Computed values

compound  symmetry  case  functional  remark  result
orthorhombic MnGa<sub>2</sub>SbO<sub>8</sub>  No. 65  -  TM  -  near-Fermi-level density of states (DOS, window half-width ≈ 0.4 eV) 0.267 states/eV per atom; spin polarisation in the vicinity of the Fermi level 68.32 %; largest local spin magnetic moment μ<sub>spin</sub> 2.369 μB
rhombohedral Hf<sub>2</sub>ZrN<sub>2</sub>  No. 160  -  LDA  -  mean atomic volume 13 Å³/atom
Na3ScF6  Fm-3m  -  DD-PBE0  -  calculated E<sub>g</sub> (direct) 11.42 eV; median of the energy distribution of optical transitions 17.54 eV
triclinic TeSe  No. 1  under uniaxial strain of -1% in the [100] direction  r2SCAN+D3(BJ)  -  mean atomic volume 30 Å³/atom
Cs2TeCl4Br2  I4/mmm  -  HSE06  -  mean atomic volume 36 Å³/atom
C12H10Cl2HgN2O4  P-1  -  HSE06+D3(BJ)  doubtful  m<sub>h</sub>* (harmonic average over directions) 1.970 mₑ
monoclinic Na<sub>3</sub>TaF<sub>8</sub>  No. 15  P = 4 GPa  evGW0@PBEsol  -  calculated band gap 10.1 eV
trigonal Ca<sub>3</sub>FeNb<sub>2</sub>O<sub>9</sub>  No. 164  -  r2SCAN+rVV10  -  magnetization M 0.3 μB per atom
tetragonal Y<sub>2</sub>CoNi  No. 123  -  SevenNet-l3i5 (machine-learned potential)  -  ΔE<sub>f</sub> -0.3 eV atom⁻¹
MnAgTl2Te4  I-42m  -  GAM  -  near-Fermi-level density of states (DOS, window half-width ≈ 0.2 eV) 0.458 states/eV per atom; spin polarisation in the vicinity of the Fermi level -43.66 %; largest local spin magnetic moment μ<sub>spin</sub> 4.342 μB
TaFeRh6  P4/mmm  -  SevenNet-l3i5 (machine-learned potential)  without LO-TO splitting  highest Γ-point phonon frequency 209 cm⁻¹
tetragonal Nb<sub>2</sub>CrRh  No. 123  -  PBEsol  -  mean atomic volume 15 Å³/atom
Fe2PtNi5  Cmmm  +0.5% biaxial strain in the (001) plane  PBEsol  -  mean atomic volume 11 Å³/atom
monoclinic TiAlMo<sub>12</sub>  No. 10  -  r²SCAN  -  lattice constant a 6.885 angstrom; b-axis lattice constant 4.440 angstrom; lattice parameter c 7.692 angstrom; crystallographic density D<sub>x</sub> 9.334 g/cm3; mean nearest-neighbour distance 2.671 angstrom; conventional-cell β 111.9 deg
rhombohedral CGa<sub>4</sub>Cl<sub>6</sub>O  No. 160  -  MS1  -  calculated E<sub>g</sub> (direct) 3.119 eV
trigonal ordered GaAs<sub>0.375</sub>Sb<sub>0.625</sub>  No. 156  sheared by +2.25% between the [11-20] and [1-100] axes  r²SCAN  -  calculated band gap 0.0 eV